Computed values

When a (100)-oriented surface of orthorhombic SiGe (Iba2) (H-terminated 10.2 Å slab) is calculated with r2SCAN meta-GGA, the ionization potential is 4.25 eV. When trigonal MgHg₂STe₂ (P3m1) is calculated with DFT (PBEsol), the computed band gap is 0.00 eV. When a (100)-oriented surface of tetragonal In₅PAs₄ (I-4m2) (t_film = 6.4 Å) is calculated with r2SCAN meta-GGA, the electron affinity is 4.42 eV. We ran DFT-LDA on rhombohedral gallium fluoride (GaF₃) (R-3c) and found that its formation energy is -2.79 eV per atom. Measurements on it find a formation enthalpy of -1163 kJ/mol (298 K). When a (110)-oriented surface of cubic NbFeCoSi (F-43m) (t_film = 6.2 Å) is calculated with DFT (PBE), the net magnetic moment is 0.02 μB per atom. When a (010)-oriented surface of orthorhombic Ni₂GeSi (Pmn2₁) (t_film = 16.0 Å) is calculated with DFT (PBE), the surface energy is 1.63 J/m². When trigonal Cd₃SSe₂ (P-3m1) is calculated with optB88-vdW (remark: doubtful), the density of states within about 0.4 eV of the Fermi level is 0.147 states/eV per atom. When a sheet of AsSbI6 (R3) (2 layers) is calculated with PBE+D3(BJ), the hole mass (harmonic mean over directions) is 1.113 m_e. We ran DFT (PBEsol) on a sheet of Sb2Se3 and found that its electron affinity is 4.94 eV. We ran r²SCAN+rVV10 on cubic Si₅Ge₃ (P-43m) and found that its Vickers hardness (empirical estimate) is 9.634 GPa, its longitudinal speed of sound in a polycrystal is 7.040 km/s, its transverse speed of sound in a polycrystal is 4.240 km/s and its elastic Debye temperature is 506.3 K. When a (010)-oriented surface of orthorhombic iron diantimonide (FeSb₂) (Pnnm) (t_film = 13.0 Å) is calculated with DFT (PBE), the density of states within about 0.2 eV of the Fermi level is 0.835 states/eV per atom, the spin polarisation near the Fermi level is -31.13 % and the largest spin moment on one atom is 2.038 μB. When a V_N⁰ center (site 2 of 4) in trigonal In₃GaN₄ (P3m1) (32-atom simulation cell) is calculated with DFT (PBE) (remark: doubtful), the net spin moment of the cell is 0.121 μB and the largest spin moment on one atom is 0.005 μB. We ran r2SCAN meta-GGA on a (11-20) film of MnSb (about 8 Å thick) and found that its net magnetic moment is 1.78 μB per atom. When a (11-20)-oriented surface of rhombohedral PbCdSSe (R3m) (t_film = 8.3 Å) is calculated with r²SCAN+rVV10, the electron affinity is 3.47 eV. When monoclinic Al₂AsSb (Cm) is calculated with DFT (PBEsol), the bulk modulus is 61 GPa. When a neutral Te vacancy (site 5 of 6) in BiSb3Te6 (P1) (30-atom cell, from the pure elements) is calculated with PBE+D3 (remark: doubtful: it includes the strain energy of another functional's geometry), the formation energy is 1.53 eV. We ran DFT (PBEsol) on the (001) surface of AlW2 (Fmmm) (19.6 Å film) and found that its mean distance to the nearest neighbour is 2.660 Å, its distance between the film's outermost nuclei is 17.29 Å and its shortest distance between two atoms is 2.631 Å. When monoclinic HZO (HfZrO₄) (P2₁/c) is calculated with DFT (PBE), the formation energy is -3.41 eV per atom. We ran DFT (PBE) on a (001)-oriented surface of valentinite (antimony trioxide) (t_film = 8.1 Å) and found that its ionization potential is 5.38 eV. We ran PBE+D3(BJ) on a Liᵢ⁰ center in trigonal TaWMo₂Se₈ (P3m1) (36-atom simulation cell) and found that its density of states within about 0.4 eV of the Fermi level is 0.321 states/eV per atom. When orthorhombic WCuAl₄ (Cmme) is calculated with DFT (PBEsol), the density of states within about 0.4 eV of the Fermi level is 0.460 states/eV per atom. When rhombohedral RhPt (R-3m) is calculated with DFT (PBE), the formation energy is 0.00 eV per atom. When a V_S⁰ center in rhombohedral sodium lutetium sulfide (NaLuS₂) (R-3m) (28-atom simulation cell) is calculated with PW91, the computed widest gap near the Fermi level is 1.744 eV and the computed gap between filled and empty levels is 0.392 eV. When the (11-20) surface of SnGe2Se2Te (P3m1) (8.3 Å film) is calculated with DFT (PBEsol), the ionization potential is 4.90 eV.